Within RPBE//rev-vdW-DF2, the reaction MoCl5* + SiH3* → MoCl4* + SiH3Cl* on Mo(111) (remark: this method puts whole depositions too far uphill) is found to have a ΔE_rxn (species adsorbed separately) of 1.20 eV. Within rev-vdW-DF2//r2SCAN+rVV10, the etch step (*O)2SnF2 + HF(g) + H2O(g) → (*O)SnF3···*OH + H2O(g) (HF adding across the Sn-O back bond, with H2O as the proton's relay; once the site has reacted with 1 HF; Sn in place of the reacting Si atom; the site also has a dative bond to *OH) on low-cristobalite SiO2(101) carrying 4.9 single silanol (≡Si–OH) sites per nm² (A_cell = 1.63 nm²) (remark: not checked against measurements; the product is barely a minimum) is found to have a ΔE (separated reactants → adsorbed products) of -1.20 eV and a desorption energy of the gas-phase product of 0.48 eV.